Simulation summary

Compound & System & Theory & Remark & Result \\
\hline
amorphous In-Ga oxide (In:Ga = 1:5) & O atom (bonded to 3 Ga; 2.69 Å from the defect) at an O vacancy holding two H (charge 0; as two H on metals; the missing O was bonded to 1 In and 2 Ga; nearest metals Ga at 2.0 Å, In at 2.0 Å, Ga at 2.4 Å, Ga at 3.0 Å and Ga at 3.2 Å) & HSE06 on r²SCAN geometries & such values missed their lab check; a learned potential made the glass & ¹⁷O QCC (C_Q) 5.77 MHz \\
amorphous Ga-Zn oxide (Ga:Zn = 1:5) & O atom (bonded to 1 Ga and 3 Zn; 2.80 Å from the defect) at an O vacancy with one H 2.4 Å away (charge -1; as H on metal; the missing O was bonded to 4 Zn; the metals nearest to the vacant site are Zn at 1.6 Å, Zn at 1.6 Å, Zn at 1.8 Å, Zn at 2.3 Å and Zn at 3.2 Å) & HSE06 on r²SCAN geometries & such values missed their lab check; a learned potential made the glass; the structure isn't a minimum in HSE06; it may ionize in a larger cell; metals trap two of the electrons, and in HSE06 such forms are almost never as stable as charge +1; the sign means little, as η is near 1 & ¹⁷O QCC (C_Q) -2.75 MHz \\
gallium zinc oxide (amorphous, 1 Ga per 2 Zn) & O atom (of a hydroxyl; neighbours Zn at 1.88 Å (which has 4 O), Zn at 1.90 Å (3 O); H at 0.973 Å; 0.97 Å from the defect) at interstitial H (charge -1; as a hydroxyl; nearest metals Zn at 2.4 Å, Zn at 2.4 Å, Ga at 2.5 Å, Zn at 2.9 Å and Zn at 3.1 Å) & r²SCAN & such values missed their lab check; a learned potential made the glass; metals trap two of the electrons, and in HSE06 such forms are almost never as stable as charge +1; includes a lasting rearrangement of the glass & ¹⁷O QCC (C_Q) -6.42 MHz; EFG asymmetry parameter η 0.78 \\
indium gallium oxide (amorphous, 1 In per 1 Ga) & O atom (bonded to 2 In and 1 Ga at 1.82 to 2.09 Å), quenched sample no. 7, free of defects & HSE06 on r²SCAN geometries & such values missed their lab check; a learned potential made the glass & ¹⁷O QCC (C_Q) 4.75 MHz \\
indium gallium oxide (amorphous, 3 In per 1 Ga) & O atom (bonded to 3 In; 3.45 Å from the defect) at an O vacancy holding one H (charge -1; as H on metal; the missing O was bonded to 3 In and 1 Ga; nearest metals In at 1.9 Å, In at 2.0 Å, Ga at 2.1 Å, In at 2.7 Å and Ga at 3.7 Å) & r²SCAN & such values missed their lab check; a learned potential made the glass; it may ionize in a larger cell; metals trap two of the electrons, and in HSE06 such forms are almost never as stable as charge +1; the sign means little, as η is near 1 & ¹⁷O QCC (C_Q) -2.75 MHz; EFG asymmetry parameter η 0.97 \\
indium gallium oxide (amorphous, 2 In per 1 Ga) & O atom (bonded to 2 In and 1 Ga; 3.72 Å from the defect) at an O vacancy holding one H (charge -1; as H on metal; the missing O was bonded to 2 In and 2 Ga; nearest metals In at 1.9 Å, Ga at 1.9 Å, Ga at 2.1 Å, In at 2.6 Å and Ga at 3.5 Å) & LAK on r²SCAN geometries & such values missed their lab check; a learned potential made the glass; metals trap two of the electrons, and in HSE06 such forms are almost never as stable as charge +1 & ¹⁷O QCC (C_Q) 4.39 MHz \\
indium gallium oxide (amorphous, 1 In per 2 Ga) & O atom (bonded to 1 In and 2 Ga; 2.56 Å from the defect) at interstitial H (charge -1; as a hydroxyl; nearest metals Ga at 2.4 Å, Ga at 2.6 Å, In at 2.7 Å, Ga at 2.9 Å and In at 2.9 Å) & LAK on r²SCAN geometries & such values missed their lab check; a learned potential made the glass; metals trap two of the electrons, and in HSE06 such forms are almost never as stable as charge +1; includes a lasting rearrangement of the glass & ¹⁷O QCC (C_Q) 5.34 MHz \\
a-InGaZnO (In:Ga:Zn = 2:3:1) & O atom (bonded to 1 In, 1 Ga and 1 Zn; 2.84 Å from the defect) at an O vacancy with one H 3.4 Å away (charge -1; as H on metal; the missing O was bonded to 2 In, 1 Ga and 1 Zn; the metals nearest to the vacant site are In at 1.5 Å, In at 1.8 Å, In at 2.6 Å, In at 2.8 Å and Ga at 3.4 Å) & LAK on r²SCAN geometries & such values missed their lab check; a learned potential made the glass; metals trap two of the electrons, and in HSE06 such forms are almost never as stable as charge +1 & ¹⁷O QCC (C_Q) 4.84 MHz \\